Formula; Case; Functional; Remark; Result
amorphous Al2O3 surface with F at an areal density of 7.2 atoms/nm²; "surface Al atom (bonded to 2 F and O, and to F of the adsorbate; level with the adsorbate-free surface's top heavy atom) beside reacted CF2 (split into CF (on Al and O) and F (on Al)), θ = 0.90 nm⁻²"; PBEsol ΔSCF on r2SCAN+rVV10 geometries; "its lab check passed, but had no case like this; one small patch, and a learned potential made the glass; the surface is metastable, as it has a lower form; other products may be lower"; core-level Al 2p3/2 binding-energy shift (relative to the substrate's own line) 0.13 eV
α-cristobalite SiO2(101) with 4.9 Q³ silanols/nm²; Al atom (bonded to 3 C, and to O of the surface) of intact adsorbed Al(iPr)3, θ = 0.61 nm⁻²; r2SCAN ΔSCF on r2SCAN+rVV10 geometries; not checked against measurements; "core-level Al 2p3/2 binding-energy shift (relative to Al bonded to 3 C in gaseous Al(iPr)3) -1.31 eV; initial-state part of the Al 2p3/2 shift (relative to Al bonded to 3 C in gaseous Al(iPr)3) -0.65 eV; final-state (screening) part of the Al 2p3/2 shift (relative to Al bonded to 3 C in gaseous Al(iPr)3) -0.66 eV"
fluorine-passivated Si(111) surface with one F per outermost Si atom; "Al atom (in C2H6AlCl; bonded to 2 C and Cl, and to F of the surface) of reacted AlMe2Cl (turned into C2H6AlClF (with F from the slab, on Si)), θ = 0.87 nm⁻²"; PBEsol ΔSCF on r2SCAN+rVV10 geometries; "not checked against measurements; an idealized termination; other products may be lower"; core-level Al 2p3/2 binding-energy shift (relative to Al bonded to 2 C and Cl in gaseous AlMe2Cl) -0.91 eV
bare (10-10) face of AlN; "surface Al atom (bonded to 3 N, and to N of the adsorbate; 0.1 Å above the adsorbate-free surface's top heavy atom; one of 2 alike) beside intact adsorbed Hf(NEtMe)4, θ = 0.59 nm⁻²"; HSE06 ΔSCF on r2SCAN+rVV10 geometries; "its lab check passed, but had no case like this; partly dissociated, with a bond stretched by over 18%; at best metastable, as a reacted form is lower"; core-level Al 2p3/2 binding-energy shift (relative to the substrate's own line) -0.17 eV